At the LDA level, Cs2Pb2O3 in I213 shows a ΔE_f of -1.5 eV/atom.
According to r²SCAN+rVV10, SrPt2In2 in I4/mmm has a ΔE_f of -0.8 eV/atom.
At the MS-B86bl level, K6OPo2 in P-3m1 shows a ΔE_f of -0.9 eV/atom.
According to r2SCAN, Zr3Ti3MgSe2 in P-62m has a ΔE_f of -0.6 eV/atom.
At the r²SCAN+SOC level, Nb3Te in Pm-3n shows a ΔE_f of -0.2 eV/atom.
According to PET-OMAD-S (machine-learned potential), Cd2SnPbPAs3 in P1 has a ΔE_f of 0.0 eV/atom.
According to LDA, CsZnSb in R3m (remark: doubtful: it includes the strain energy of another functional's geometry) has a ΔE_f of -0.3 eV/atom.
At the PBEsol level, LaCdGa2Al in I-4m2 shows a ΔE_f of -0.5 eV/atom.
At the HSE06 level, YV2Ga2 in I4/mmm shows a ΔE_f of -0.3 eV/atom.
According to HSE06, Ta4GaZnC2 in P-6m2 (remark: doubtful: it includes the strain energy of another functional's geometry) has a ΔE_f of -0.6 eV/atom.
According to r2SCAN, BaY in Cmmm has a ΔE_f of 0.3 eV/atom.
According to PBEsol, LiBa2NS in P4/mmm (remark: doubtful: two programs disagree under PBEsol) has a ΔE_f of -1.1 eV/atom.
According to HSE06, BaSr2Mg2As4 in C2/m has a ΔE_f of -1.1 eV/atom.
At the PBEsol level, Ca2Zr3O8 in C2/m shows a ΔE_f of -3.4 eV/atom.
According to r²SCAN+SOC, ordered FrCs1.5Na0.5H3 in Cm has a ΔE_f of -0.2 eV/atom.
At the rSCAN level, SnGe13 in I-4m2 (remark: doubtful: it includes the strain energy of another functional's geometry) shows a ΔE_f of 0.0 eV/atom.
At the LDA level, scheelite-type ScVO4 in I41/a shows a ΔE_f of -3.2 eV/atom.
At the PET-OMAD-S (machine-learned potential) level, Ru3Si2 in P-3m1 shows a ΔE_f of -0.4 eV/atom.
According to SevenNet-0 (machine-learned potential), In2Al5P3Bi4 in R3m has a ΔE_f of -0.1 eV/atom.
At the MS2 level, BaMg2Zn2 in I4/mmm (remark: doubtful: it includes the strain energy of another functional's geometry) shows a ΔE_f of -0.1 eV/atom.
At the HSE06 level, Al3P2As in Cm (remark: doubtful: it includes the strain energy of another functional's geometry) shows a ΔE_f of -0.7 eV/atom.
According to r2SCAN, Ti2AuC MAX phase has a ΔE_f of -0.8 eV/atom.
According to HSE06, HfPd5 in Cmmm has a ΔE_f of -0.8 eV/atom.
At the r2SCAN level, ordered CoPSe0.25S0.75 in R3 shows a ΔE_f of -0.6 eV/atom.